Simulation summary

Li, (11-20) film, about 8 Å thick, with Sc for the outermost Li; DFT (PBE); N(E) within ~0.2 eV of EF 1.900 states/eV per atom
GaIn3P4 [No. 8]; DFT (PBEsol); average volume per atom 24.0 A^3/atom